Computed values

We ran PBEsol on HSE06 geometries on W_Hf-v_O in monoclinic hafnium(IV) oxide (charge -2, spin 1, on the O site with 3 Hf at a mean 2.08 Å, about C1 symmetry, nucleus: Hf with 7 O at 2.05 to 2.26 Å, 3.73 Å from the atom with the most spin) (remark: hardly checked against measurements for such a metal; the ground state is unsure; the isotropic part lacks core polarization) and found that its isotropic ¹⁷⁷Hf hyperfine coupling a is 6.60 MHz and its axial ¹⁷⁷Hf hyperfine coupling b (A∥ = a + 2b) is 0.36 MHz.
We ran rev-vdW-DF2 on the band of the wag of CH2 bonded to two C (mixed with the bend of CH bonded to two C and Ru; the higher in wavenumber of 2 such; one mode per cell) at the reacting site after the step Ru(chd)(CO)3 → Ru(chd)(CO)2* + CO (chd = 1,3-cyclohexadiene) on (101)-oriented alpha-cristobalite SiO₂ with 4.9 Q3 Si-OH surface sites per nm² (1.6 nm² cell) (remark: such values missed their lab check in r2SCAN+rVV10; the product may have lower forms) and found that its harmonic wavenumber is 1297 cm-1.
When an ordered monolayer of the sulfonic acid C18H38O3S (R-SO3H → RSO3* + ½ H2, R = octadecyl) on bare Rh(111) (4.6 molecules per nm², 2 per cell) is calculated with rev-vdW-DF2 (remark: this kind of calculation missed its lab check; such tilts were far too large), the mean tilt of the tails from the surface normal is 39.5 degrees.